| crystal | system | functional | remark | result |
|---|---|---|---|---|
| the coincidence interface of Ru(0001) with Al-terminated α-Al2O3(0001) | matched at 3:1 surface cells, rotated by 30°, Al2O3 strained by -1.6% and -1.6% | GGA-PBEsol | the same calculation in r2SCAN missed its lab check; an idealized interface | work of adhesion (W_adh) 1.58 J m⁻² |
| Cu solute at the (11-22)[1-100] STGB in hcp Ru | substitutional (Ru replaced), solute loading 4.23 atoms per nm² | PBEsol + Landauer transport | the same calculation in r2SCAN missed its lab check on pure metals' clean boundaries; may not be converged | increase in resistance-area product over the clean boundary 0.194 fΩ m²; resistance–area product (RA) 0.587 fΩ m²; mean electron reflection probability 49.5 %; area-normalised Landauer conductance, G/A 0.8429 ×10¹⁵ S/m² |
| bare TiN(100) slab | tricarbonyl(trimethylenemethane)ruthenium adsorbed on a full inhibitor layer of hexanethiol (bound by HexSH → C6H13S* + ½ H2; 5.6 per nm²), surface cell area 1.78 nm², p = 10 Pa | transition-state theory on r²SCAN+rVV10 | not checked against measurements; its electronic state is in doubt; with estimated vibrations | log10 θ_mol,eq (fractional, non-reactive) at 250 °C -11.6 |
| reaction Mo(C6H6)2* + O* → Mo(C6H6)* + cyclo[CH(O)CHCHCHCHCH]* on Mo(321) | - | optB88-vdW//rev-vdW-DF2 | the same calculation in rev-vdW-DF2 missed its lab check; a much lower path may exist; only an estimate, as no saddle converged | E_act vs. separately adsorbed reactants 1.99 eV |